MS-B86bl run on Nb3Co [Pm-3n, cubic], neutral Co_Nb defect, 32-atom supercell, Nb-rich conditions (remark: doubtful: it includes the strain energy of another functional's geometry) finished: defect formation enthalpy ΔHf = 0.90 eV